{"compound": "Pt(111) [Fm-3m]/WP2(010) [Cmc21] junction, coincidence cell 2", "method": "r2SCAN+rVV10", "work of separation W_sep [J m-2]": 2.93, "shortest film–substrate distance [Å]": 2.21, "contact potential difference [eV]": 0.727}